Calculated properties

With HSE06 ΔSCF on r2SCAN geometries, we obtain for an O atom (neighbours Ga at 1.91 Å (which has 4 O), Zn at 2.02 Å (4 O), Zn at 2.07 Å (4 O), In at 2.21 Å (6 O)) in amorphous phase of In-Ga-Zn-O with 2:1:3 cation stoichiometry (defect-free quenched configuration #3) (remark: not checked against measurements; a learned potential made the glass) a core-level O 1s binding-energy shift (relative to its element's mean in the defect-free film) of 0.16 eV. With LAK ΔSCF on r2SCAN geometries, we obtain for an O atom (of a hydroxyl; neighbours Ga at 1.98 Å (which has 5 O), In at 2.11 Å (6 O), In at 2.22 Å (6 O); H at 1.004 and 2.26 Å; 1.0 Å from the defect) at two interstitial H from a split H2 (charge 0; as one H on metal and a hydroxyl; the metals nearest to either H are In at 1.7 Å, Ga at 2.5 Å, In at 2.7 Å, In at 2.8 Å and In at 3.0 Å) in a-InGaO (In:Ga = 2:1) (remark: a learned potential made the glass) a core-level O 1s binding-energy shift (relative to its element's mean in the defect-free film) of 1.92 eV.